{"compound": "monoclinic zirconia", "system": "Te on the O site (TeO), O site in a shell of 3 Zr, mean radius 2.09 Å, charge states +3 and +2 with net moments of 1 μB and 0 μB respectively, the +3 state being metastable", "method": "DFT (r2SCAN)", "remark": "it has rearranged away from the named sites; one charge is never the lowest (negative U); such energies were too low in their lab check", "vertical emission energy if radiative (electron capture at charge +3) [eV]": 1.99, "vertical photoionization energy (electron release from charge +2) [eV]": 3.66}
{"compound": "4H-silicon carbide", "space_group": "P63mc", "system": "Ag interstitial defect (Ag_i), M_tot = 1 μ_B at q = +2, M_tot = 0 μ_B at q = +1, metastable state at q = +1", "method": "HISS", "remark": "such values missed their lab check", "vertical emission energy if radiative (electron capture at charge +2) [eV]": 2.49, "vertical photoionization energy (electron release from charge +1) [eV]": 3.19, "vertical emission energy if radiative (hole capture at charge +1) [eV]": 0.49, "vertical photoionization energy (hole release from charge +2) [eV]": 1.19}
{"compound": "IGZO (InGaZnO4)", "space_group": "P2/m", "system": "Se on the O site (SeO), with an ordered cation distribution, O site with local environment 1 Ga + 3 In, mean neighbour distance 2.15 Å, net spin moment 1 μB when the charge is +3 and 0 μB when it is +2, in a metastable geometry when it is +2", "method": "hybrid DFT (HSE06)", "remark": "it has rearranged away from the named sites; one charge is never the lowest (negative U); an unsure charge correction; such energies were too low in their lab check", "vertical emission energy if radiative (electron capture at charge +3) [eV]": 0.67, "vertical photoionization energy (hole release from charge +3) [eV]": 2.35}
{"compound": "gallium nitride (GaN)", "system": "Si on the N site (SiN), overall spin moment 2 μB when the defect charge is +1, 1 μB when it is 0", "method": "HISS", "remark": "one charge is never the lowest (negative U); the same atoms are lower as another defect; such values missed their lab check", "vertical emission energy if radiative (electron capture at charge +1) [eV]": 1.91, "vertical photoionization energy (electron release from charge 0) [eV]": 3.11, "vertical emission energy if radiative (hole capture at charge 0) [eV]": 0.95, "vertical photoionization energy (hole release from charge +1) [eV]": 2.15}
{"compound": "baddeleyite-type hafnium oxide", "system": "Re on the Hf site (ReHf), overall spin moment 1 μB when the defect charge is +2, 2 μB when it is +1", "method": "HISS", "remark": "the host also self-traps holes; such values missed their lab check", "vertical emission energy if radiative (hole capture at charge +1) [eV]": 1.07, "vertical photoionization energy (hole release from charge +2) [eV]": 3.20}
{"compound": "beta-Si3N4", "space_group": "P63/m", "system": "P on Si's site next to interstitial H, net spin 1 μB at charge +1 and 0 μB at charge 0", "method": "DFT (r2SCAN)", "remark": "it has rearranged away from the named sites; one charge is never the lowest (negative U); such energies were too low in their lab check", "vertical emission energy if radiative (electron capture at charge +1) [eV]": 2.96, "vertical photoionization energy (hole release from charge +1) [eV]": 2.02}
{"compound": "silicon (Si)", "system": "substitutional Pt adjacent to substitutional Sn (PtSi–SnSi), overall spin moment 0 μB when the defect charge is +2, 1 μB when it is +1", "method": "DD-r2SCAN", "remark": "such values missed their lab check", "vertical emission energy if radiative (electron capture at charge +2) [eV]": 0.98, "vertical photoionization energy (hole release from charge +2) [eV]": 0.17}
{"compound": "zinc-blende SiGe", "space_group": "F-43m", "system": "interstitial B, an ordered alloy, net spin 0 μB at charge +1 and 1 μB at charge 0, in a metastable form at charge +1", "method": "DD-r2SCAN", "remark": "one charge is never the lowest (negative U); such values missed their lab check", "vertical emission energy if radiative (electron capture at charge +1) [eV]": 0.47, "vertical photoionization energy (electron release from charge 0) [eV]": 0.78, "vertical emission energy if radiative (hole capture at charge 0) [eV]": 0.32, "vertical photoionization energy (hole release from charge +1) [eV]": 0.63}
{"compound": "α-quartz SiO2", "space_group": "P3221", "system": "interstitial C, net spin 0 μB at charge 0 and 1 μB at charge -1", "method": "HISS", "remark": "such values missed their lab check", "vertical emission energy if radiative (electron capture at charge 0) [eV]": 0.83, "vertical photoionization energy (electron release from charge -1) [eV]": 4.93, "vertical emission energy if radiative (hole capture at charge -1) [eV]": 4.05, "vertical photoionization energy (hole release from charge 0) [eV]": 8.14}
{"compound": "aluminum nitride (AlN)", "system": "Si on the N site (SiN), overall spin moment 1 μB when the defect charge is +4, 2 μB when it is +3", "method": "HISS", "remark": "it has rearranged away from the named sites; one charge is never the lowest (negative U); an unsure charge correction; such values missed their lab check", "vertical emission energy if radiative (electron capture at charge +4) [eV]": 2.89, "vertical photoionization energy (electron release from charge +3) [eV]": 6.52, "vertical emission energy if radiative (hole capture at charge +3) [eV]": 0.10, "vertical photoionization energy (hole release from charge +4) [eV]": 3.72}
{"compound": "monoclinic gallium oxide", "system": "Li on the Ga site (LiGa), on Ga bonded to 4 O at 1.84 Å on average, magnetization 2 μB per cell at charge 0 and 1 μB per cell at charge -1", "method": "hybrid DFT (HSE06)", "remark": "such energies were too low in their lab check", "vertical emission energy if radiative (electron capture at charge 0) [eV]": 1.66, "vertical photoionization energy (electron release from charge -1) [eV]": 3.90}
{"compound": "α-alumina", "space_group": "R-3c", "system": "Ir on the Al site (IrAl), overall spin moment 1 μB when the defect charge is -1, 2 μB when it is -2", "method": "DD-r2SCAN", "remark": "one charge is never the lowest (negative U); the spin is unsure; such values missed their lab check", "vertical emission energy if radiative (electron capture at charge -1) [eV]": 0.18, "vertical photoionization energy (electron release from charge -2) [eV]": 4.07, "vertical emission energy if radiative (hole capture at charge -2) [eV]": 6.07, "vertical photoionization energy (hole release from charge -1) [eV]": 9.97}